Computed values

bare monoclinic HfO2(001), surface O atom (bonded to 2 Hf; level with the adsorbate-free surface's top heavy atom) beside reacted Ta(NMe2)5 (split into C8H24N4Ta (on Hf and O) and C2H6N (on Hf)), coverage 0.95 per nm²; r2SCAN+rVV10 (remark: the surface is metastable, as it has a lower form; includes a rearrangement of the slab; other products may be lower); minimum O–Hf bond length 1.95 Å; longest O-Hf bond distance 1.99 Å